Computed values

BaInH$_3$ (space group Pm$\bar{3}$m), cell parameters taken from LiBaH$_3$ by SevenNet-0 (machine-learned potential) => lowest optical phonon at the zone centre (negative if imaginary) -374.2 cm⁻¹
Al$_2$InAs$_2$Sb (space group Imm2) by MACE-MPA-0+D3(BJ) (machine-learned potential) => lowest optical phonon at the zone centre (negative if imaginary) 60.12 cm⁻¹
Ta5TiC6 (space group Cmmm) by PET-MAD-S 1.6 (machine-learned potential) => lowest optical phonon at the zone centre (negative if imaginary) 86.46 cm⁻¹
BAlNSb (space group Pmm2) by DFT (PBEsol) => lowest optical phonon at the zone centre (negative if imaginary) 118.2 cm⁻¹
WC-type niobium(III) nitride by DFT (PBE) => lowest optical phonon at the zone centre (negative if imaginary) 505.2 cm⁻¹
ordered InSe$_{0.75}$S$_{0.25}$ (space group P3m1) by SevenNet-l3i5+D3(BJ) (machine-learned potential) => lowest optical phonon at the zone centre (negative if imaginary) 17.86 cm⁻¹
CuPt-ordered InGaP2 (space group R3m), +1% biaxial strain in the (0001) plane by PET-OMAD-S (machine-learned potential) => lowest optical phonon at the zone centre (negative if imaginary) 58.30 cm⁻¹
Cr2Tl (space group I4/mmm) by DFT-LDA => lowest optical phonon at the zone centre (negative if imaginary) 123.0 cm⁻¹